Computed values

Task: estimate the r²SCAN-L result for C2Hf2N5Ti5 (P-1).
Answer: DOS within ~0.4 eV of EF 0.334 states/eV per atom

Task: estimate the MS-B86bl result for Pb on the In site (PbIn) (next to 6 Au and 4 Cu) in Au3CuIn2 (P4mm) (1 of 8 replaced).
Answer: DOS within ~0.4 eV of EF 0.317 states/eV per atom

Q: What does TASK give for the Ca2LaN2(11-20) surface (R-3m) (7.4 Å thick)?
A: The DOS within ~0.2 eV of EF is 0.140 states/eV per atom.

Q: What does r2SCAN meta-GGA give for the (110) surface of ZrPd4Zn5 (P4/mmm) (8.7 Å film)?
A: The WF is 4.5 eV.

Q: What does GGA-PBEsol give for a (001)-cut slab of Al8FeRh2 (film thickness ~11 Å, plane indexed on the ordered lattice, Si replacing the outermost Al atoms)?
A: The nearest-neighbor distance averaged over all atoms is 2.476 angstrom, the thickness t measured between outermost atomic centres is 9.170 angstrom and the first-neighbor distance from a substitutional site to the film's host atoms is 2.543 angstrom.

Q: What does GGA-PBEsol give for MgNi5P2 (Immm)?
A: The Debye temperature (elastic) is 462.6 K.

Q: What does GGA-PBEsol give for neutral Ni on the Ti site (NiTi) in MoNi9Ti2 (P4/mmm) (48-atom simulation cell)?
A: The DOS within ~0.4 eV of EF is 0.965 states/eV per atom.

Task: estimate the r2SCAN meta-GGA result for Au substituting for Mn in hexagonal MnCoGe (P63/mmc) (1 in 12).
Answer: substitution energy 1.6 eV

Task: estimate the HSE06 hybrid DFT result for a (001)-cut slab of Ba2Sr2Zn (film thickness ~13 Å, plane indexed on the ordered lattice, La replacing the outermost Sr atoms).
Answer: calculated E_gap 0.0 eV

Q: What does GGA-PBEsol give for Ag on the Pd site (AgPd) in Cu7Pd (Fm-3m) (1 of 4 replaced)?
A: The substitution energy is 0.8 eV.

Task: estimate the HSE06 hybrid DFT result for a (110)-cut slab of AlSiY (film thickness ~7 Å, plane indexed on the ordered lattice, In replacing the outermost Al atoms).
Answer: DOS within ~0.2 eV of EF 0.367 states/eV per atom

Q: What does DFT-LDA give for a neutral missing O atom (VO) in BiOS (I4/mmm) (30-atom host supercell, chemical potentials taken from the elemental phases) (remark: doubtful: it includes the strain energy of another functional's geometry)?
A: The formation energy is 3.7 eV.